{"formula": "reduced-density amorphous InGaZnO4 (ρ = 5.24 g cm⁻³)", "case": "Zn atom (bonded to 4 O at 1.91 to 2.04 Å), defect-free, melt-quenched sample 1", "xc": "r2SCAN with semicore states", "remark": "such values missed their lab check; a learned potential made the glass", "quadrupole coupling C_Q of ⁶⁷Zn [MHz]": 37.6}